First-principles data

Q: What does r²SCAN give for a Ga atom (neighbours O at 1.81, 1.81 and 1.87 Å; H at 1.66 Å; nearest metal Zn at 3.03 Å; 1.66 Å from the defect) at an O vacancy holding one H (charge +1; as H on metal; the missing O was bonded to 2 In and 1 Ga; nearest metals Ga at 2.0 Å, In at 2.1 Å, In at 2.7 Å, Ga at 3.0 Å and Zn at 3.3 Å) in amorphous InGaZnO4 of low density (5.53 g/cm³) (remark: not checked against measurements; a learned potential made the glass; without the cell's charged background, about 0.2 eV higher per unit of positive charge; with the core hole its sign may differ)?
A: The Ga 1s binding energy shift in the initial-state approximation, relative to the Ga mean in the pristine film is 0.37 eV and the Ga 1s binding energy shift without final-state effects, relative to the same atom in the absence of the defect is 0.67 eV.